DFT results

We ran r2SCAN+rVV10 on a shorted capacitor of polar (Pca21) HfO2 (111) between Ru(0001) electrodes (6 cation planes thick, hcp Ru strained to fit the film, abrupt single-domain model, polarization counted from cubic fluorite, polarized from bottom to top, with one O vacancy just above cation plane 1 from the bottom (by its place in the cubic fluorite), on a site that is threefold in the bulk, one per 45 Å², neutral cell) (remark: not checked against measurements; the vacancy moved to another sort of site, and these values are for that one) and found that its distance from the vacancy to the nearest Ru atom after relaxation is 1.77 Å, its distance from the vacancy to the nearest O atom after relaxation is 2.19 Å and its distance from the vacancy to the nearest Hf atom after relaxation is 2.02 Å.